Computed values

According to r2SCAN+rVV10, the reaction AlMe2* → AlMe* + Me* (further dissociation; following AlMe3 → AlMe2* + Me*; the grafted Al is bonded to three Ru of the surface) on clean (0001) surface of Ru (cell cross-section 1.01 nm² parallel to the surface) (remark: a ligand had already left the adsorbed group, unlike in the equation; other bonds change too; the starting fragment isn't quite the equation's; the surface rearranged as it relaxed) has a change in zero-point energy on reaction of -0.06 eV.
At the r2SCAN + transition-state theory level, an O vacancy in amorphous In-Zn oxide (In:Zn = 1:1) (162-atom sample no. 5) (remark: a learned potential made the glass; not checked against measurements; corrected for the glass's own relaxation) shows an activation energy for defect diffusion (charge +2, 100–400 °C) of 1.09 eV and a lg(D0 / cm² s⁻¹), charge state +2, Arrhenius fit over 100–400 °C of -3.0.